Simulation summary

Task: estimate the optB88-vdW//rev-vdW-DF2 result for the reaction SiIN(CH3)2* → SiN(CH3)2* + I* on Si-terminated ZrSi2(021) (axes c < a < b) (remark: the same calculation in rev-vdW-DF2 missed its lab check).
Answer: activation barrier from the adsorbed reactant 0.19 eV

Task: estimate the rev-vdW-DF2 result for one Pb atom on free-standing monolayer 1H-TaS2 with one S vacancy in the upper face (where it lands from above).
Answer: Bader charge of Pb 0.56 e, Hirshfeld moment of Pb 0.00 μB, net spin moment 0 μB and shortest Pb-Ta distance 3.25 Å

Q: What does DFT-r2SCAN give for an O atom (bonded to 4 In at 2.08 to 2.27 Å) in a-InGaZnO (In:Ga:Zn = 10:1:1) (pristine structure from quench run 1) (remark: such values missed their lab check; a learned potential made the glass)?
A: The quadrupole coupling C_Q of ¹⁷O is 2.02 MHz and the field-gradient asymmetry η is 0.83.

Task: estimate the HSE06 on r2SCAN geometries result for a Zn atom (bonded to 4 O; 3.22 Å from the defect) at interstitial H (charge +1; as a hydroxyl; nearest metals Ga at 2.4 Å, Zn at 2.5 Å, Zn at 2.6 Å, Zn at 2.8 Å and Ga at 2.9 Å) in amorphous In-Ga-Zn oxide (In:Ga:Zn = 1:1:2) (remark: such values missed their lab check; a learned potential made the glass; the sign means little, as η is near 1).
Answer: quadrupole coupling C_Q of ⁶⁷Zn -15.9 MHz

Task: estimate the RPBE+D4 result for diffusion of the Co vacancy in bulk B20 CoSi (remark: the same calculation in r2SCAN missed its lab check; the saddle's electronic state is unsure).
Answer: migration barrier 3.46 eV

Q: What does HSE06 ΔSCF on r2SCAN+rVV10 geometries give for a C atom (bonded to 3 H and C) of intact adsorbed EtI on hydroxylated monoclinic HfO2(-111), with 2.3 terminal OH and 2.3 bridging OH per nm² (coverage 0.76 per nm²) (remark: not checked against measurements)?
A: The core-level C 1s binding-energy shift (relative to C bonded to 3 H and C in gaseous EtI) is -0.92 eV.

Task: estimate the r2SCAN+rVV10 result for the rutile polymorph of TiO$_2$ ((101) film strained 25% of the way to the lattice of RuO2, space group P21/c, the ideal rutile cell's axes) (remark: this method missed its lab check; r2SCAN+rVV10 missed a lab check of how strain shifts anatase's soft mode; undoped rutile TiO2 comes out much too soft).
Answer: soft-mode frequency along a 111 cm-1, soft-mode frequency along b 121 cm-1, soft-mode frequency along c 111 cm-1, soft-mode share of the ionic permittivity along a 0.49, soft-mode share of the ionic permittivity along b 0.98 and soft-mode share of the ionic permittivity along c 0.57

Q: What does r2SCAN+rVV10 give for Sc in place of Al paired with a vacancy of N at the 180° domain wall on (21-30) in wurtzite AlN (an IDB* with a kink every 2½ cells, whose step moves those kinks, charge +1, defect at (0.333, 0.667, 0) and (0.667, 0.333, 0) of the non-polar parent's cell, one defect per 82 Å² of wall) (remark: not checked against measurements)?
A: The barrier for the same area of wall without the defect is 1.025 eV.

Task: estimate the DFT-r2SCAN result for N on O's site in amorphous InGaZnO4 of low density (4.75 g/cm³) (at an O site originally bonded to Ga at 1.84 Å, In at 2.04 Å, In at 2.11 Å) (remark: a learned potential made the glass; not checked against measurements, and a related check on crystals missed; the RPA puts such levels lower in energy; one site in one model).
Answer: transition level below conduction band (+1/-1) 0.95 eV

Q: What does r2SCAN + Boltzmann transport with a constant mean free path give for Y5Ge3C (space group P63/mcm) (r2SCAN structure) (remark: this method missed its lab check; so anisotropic that a polycrystal's value can lie far from the mean)?
A: The apparent carrier density from the size of the mean Hall coefficient at 295 K is 0.847 ×10²² cm⁻³ and the Hall mobility at 295 K per nm of mean free path is 2.35 cm²/(V s).

Q: What does ωB97M-V//ωB97X-D3(BJ) give for the gas-phase ion-pair formation e⁻ + W(CO)5(CNMe) → W(CO)5⁺ + CNMe⁻ (as loosely held pieces) + e⁻ (CNMe: methyl isocyanide) (remark: not checked against measurements; far from the other functionals)?
A: The thermochemical threshold energy at 0 K is 10.24 eV.

Task: estimate the ωB97M-V//ωB97X-D3(BJ) result for gaseous GeOCl (name: chlorooxogermanium) (remark: not checked against measurements; spin-contaminated).
Answer: vertical ionization energy 10.51 eV

Task: estimate the DFT (LDA) result for zinc- and silicon-codoped wurtzite GaN, with 8.33% and 8.33% of cation sites occupied, respectively ((0001) thin film under +2% biaxial strain, one quasirandom Ga$_{40}$Zn$_4$Si$_4$N$_{48}$ supercell) (remark: the same calculation in r2SCAN+rVV10 missed its lab check).
Answer: optical permittivity perpendicular to c 5.82 and optical permittivity along c 5.89

Q: What does DFT-PBEsol give for the band of the umbrella of CH3 bonded to Si (one mode per cell) at the reacting site after the step SiH3CH3(g) → SiH2CH3* + H* (at the two atoms of one dimer (bare Si and bare Ge)) on clean, 2×1-reconstructed (001) face of silicon (slab model with a cell area of 2.4 nm²) (remark: not checked against measurements; the product may have lower forms)?
A: The infrared intensity (per cell, field normal to the surface) is 0.5 km/mol.

Task: estimate the HSE06 (relaxed in HSE06) result for V_O in amorphous In-Zn-O (In:Zn = 1:5 at. ratio) (150-atom supercell, sample 1) (remark: a learned potential made the glass; not checked against measurements; corrected for the glass's own relaxation).
Answer: long-range migration barrier from the deepest site (charge +2) 1.14 eV

Task: estimate the r2SCAN-D4//ωB97X-D3(BJ) result for the gas-phase ion-pair dissociation e⁻ + NbOF$_2$ → NbF$_2$⁺ + O⁻ + e⁻ (remark: not checked against measurements).
Answer: thermochemical threshold energy at 0 K 14.16 eV

Task: estimate the r2SCAN+rVV10 result for polar orthorhombic (Pca21) ZrO2 with Al on 3.12% of the cation sites, Sc on 3.12% of the cation sites and compensating vacancies on 1.56% of the O sites (stress-free, one quasi-random Zr30AlScO63 cell, uniform polarization reversal through the tetragonal structure).
Answer: volume per cation site (at the transition state) 33.83 Å³ and calculated band gap (at the transition state) 3.98 eV

Task: estimate the DFT-r2SCAN result for Dy-doped monoclinic Hf$_{0.5}$Zr$_{0.5}$O$_2$ (P21/c) with Dy on 12.5% of cation sites and charge-compensating vacancies on 3.12% of O sites (zero stress, one Hf$_{14}$Zr$_{14}$Dy$_4$O$_{62}$ special quasirandom structure (SQS)) (remark: not checked against measurements).
Answer: energy relative to the polar Pca21 phase -28.4 meV per formula unit

Q: What does r2SCAN+rVV10//rev-vdW-DF2 give for the step in which adsorbed Ru(CH$_2$CHCH$_2$) and adsorbed O react to give adsorbed Ru(CH$_2$CCH$_2$) and adsorbed OH on Ru(0001) (remark: this method puts whole depositions too far uphill)?
A: The reaction energy (each species adsorbed separately) is 0.59 eV.

Task: estimate the PBE0-D3(BJ)//ωB97X-D3(BJ) result for the gas-phase dissociative electron attachment e⁻ + AlMeI2 → AlMeI⁻ + I (remark: not checked against measurements).
Answer: thermochemical threshold energy at 0 K 1.82 eV

Task: estimate the PBE0-D3(BJ)//ωB97X-D3(BJ) result for the gas-phase dissociative ionization e⁻ + GeMe3(OAc) → GeMe2(OAc)⁺ + CH3 + 2 e⁻ (remark: not checked against measurements).
Answer: thermochemical threshold energy at 0 K 9.04 eV

Q: What does binary-encounter-Bethe (BEB) theory on Hartree-Fock orbitals with an ωB97M-V threshold give for gaseous allyl (name: allyl radical) (remark: not checked against measurements)?
A: The total electron-impact ionization cross section at 10 eV is 0.230 Å², the total electron-impact ionization cross section at 12 eV is 0.505 Å², the total electron-impact ionization cross section at 15 eV is 1.13 Å², the total electron-impact ionization cross section at 20 eV is 2.62 Å², the total electron-impact ionization cross section at 30 eV is 4.99 Å² and the total electron-impact ionization cross section at 50 eV is 6.99 Å².

Q: What does PBE0-D3(BJ)//ωB97X-D3(BJ) give for the gas-phase dissociative electron attachment e⁻ + GaH2(OMe) → GaH2 + OCH3⁻ (remark: not checked against measurements)?
A: The thermochemical threshold energy at 0 K is 2.42 eV.

Q: What does scalar-relativistic r2SCAN give for an isolated system of one neutral beryllium atom and one neutral rhodium atom (lowest-energy electronic state found)?
A: The energy of the next electron configuration found above the lowest (1.5 Å apart) is 0.73 eV and the energy of the next electron configuration found above the lowest (1.6 Å apart) is 0.74 eV.